Compound  System  Functional  Remark  Oxygen-17 quadrupolar coupling C_Q [MHz]
amorphous InGaZnO4 (cooled at 270 K/ps)  O atom (bonded to 1 In, 1 Ga and 2 Zn; 3.45 Å from the defect) at interstitial H (charge +1; as a hydroxyl; nearest metals Ga at 2.3 Å, Ga at 2.7 Å, Zn at 2.7 Å, In at 2.8 Å and Zn at 3.0 Å)  LAK on r2SCAN geometries  such values missed their lab check; a learned potential made the glass  1.54